Calculated properties

r2SCAN predicts that a substitutional Mg impurity (Mg_Ir) in Ir in Fm-3m, no. 225 has a relaxation volume (216-site supercell) of 0.6 Å³, a distance from the defect atom to the nearest Ir atom of 2.73 Å and a Bader charge of the Mg defect atom of 1.65 e.

r2SCAN-D4//PBE0-D3(BJ) predicts that the gas-phase reaction Fe(CO)4(NMe3) → Fe(CO)4 + NMe3 (remark: this method missed its lab check; a ground state's spin is unsure) has a bond dissociation enthalpy at 298 K of 123.6 kJ/mol.